Formula, Space group, Case, Theory, Density of states within about 0.2 eV of the Fermi level [states/eV per atom]
monoclinic Pd2Au3Sn2, "C2/m, no. 12", "(110) face, t_film = 9.8 Å", DFT (r2SCAN), 0.418
Ti2GaN, R3m, "(11-20) surface, 5.9 Å film", DFT (r2SCAN), 0.656
monoclinic MgSn2, "C2/m, no. 12", -, BLYP, 0.399
GaGe2Bi, I-42d, "(110) surface, 4.2 Å film", TM, 0.296